{"compound": "Si", "space_group": "C2/m", "system": "neutral V_Si (site 2 of 3), supercell size: 54 atoms, reference: pure elements", "method": "AM05", "remark": "doubtful: it includes the strain energy of another functional's geometry", "formation energy [eV]": 3.6}
{"compound": "SnSi₃CGe₃", "space_group": "R3m", "method": "PBEsol", "formation enthalpy [eV atom⁻¹]": 0.2}